First-principles data

The reaction [C4H11O3Si]* + Ru(tmm)(CO)3 → [C4H11O3Si]Ru(tmm)(CO)2* + CO (Ru(tmm)(CO)3 = tricarbonyl(trimethylenemethane)ruthenium) at a full inhibitor layer of butyltrihydroxysilane (bound by Si(nBu)(OH)3 → SiC4H11O3* + H*; 2.8 per nm²) on methylated amorphous SiO2 (a model of SiOCH), with 2.8 Si-CH3 and 1.4 OH per nm² (1.45 nm² cell, gas at 10 Pa) was studied in transition-state theory on r²SCAN+rVV10 (remark: not checked against measurements; an unconfirmed saddle; one patch of a glass that a learned potential made; the slab may have a lower form; with estimated vibrations), where its Arrhenius activation energy for reaction from the adsorbed state (250 °C) equals 1.89 eV, its log10 of the forward prefactor in s⁻¹ at 250 °C, with the adsorbed state as the initial state equals 13.1, its decadic logarithm of the rate coefficient in s⁻¹ for reaction out of the adsorbed state at 250 °C equals -5.1, its decadic logarithm of the reverse reaction rate constant, k in s⁻¹, at 250 °C equals 8.3 and its log10 of the reactive sticking probability at 250 °C equals -17.8.